Task: estimate the HSE result for interstitial hydrogen near the interface between amorphous Al2O3 and the underlying amorphous SiO2 (amorphous SiO2 layer, 3.6 Å away from interface 2, bonded to 1 oxygen when the charge is +1 and to 1 silicon when it is -1) (remark: one site in one model; this method missed its lab check).
Answer: transition level above valence band of amorphous Al2O3 (+1/-1) 4.10 eV, transition level below conduction band of amorphous Al2O3 (+1/-1) 1.34 eV, transition level above valence band of amorphous SiO2 (+1/-1) 4.59 eV and transition level below conduction band of amorphous SiO2 (+1/-1) 2.88 eV

Q: What does HSE give for a Ga vacancy near the interface of Al2O3 on GaN(0001) (in GaN, 3.4 Å from interface 1 (GaN (0001), Ga face, against Al2O3), 4 N neighbours) (remark: one site in one model; a metastable level; this method missed its lab check)?
A: The transition level above valence band of amorphous Al2O3 (-1/-2) is 2.21 eV and the transition level below conduction band of amorphous Al2O3 (-1/-2) is 3.23 eV.